{"formula": "kyanite (Al2SiO5)", "sg": "P-1", "case": "Sb substituting for Al (site 4 of 4), 1 in 8", "xc": "DD-r2SCANH", "calculated max. energy gap near EF [eV]": 5.936, "calculated occupied-unoccupied gap [eV]": 5.936, "experimental value": "undoped Al2SiO5 (kyanite, P-1): band gap 9.4 eV (300 K, normal-incidence specular reflectance)"}
{"formula": "SnCr2Ag2S6 (010) surface", "sg": "C2/m", "case": "10.7 Å slab", "xc": "PBEsol+DMFT", "highest long-lived on-site d-electron moment in the paramagnetic (PM) phase [μ_B]": 3.117, "maximum instantaneous local moment of a d shell [μ_B]": 3.340}
{"formula": "AgFeO2 (silver iron oxide)", "sg": "C2/c", "case": "(001) surface plane, 9.9 Å slab", "xc": "HSE06 hybrid DFT", "remark": "doubtful: it includes the strain energy of another functional's geometry", "surface energy [J m⁻²]": 0.14}
{"formula": "Al2GaCr", "sg": "I4/mmm", "case": "neutral Al-on-Ga antisite defect (Al_{Ga}), pure-element reservoirs, 32-atom supercell", "xc": "GGA-PBEsol", "energy of formation [eV]": -0.03}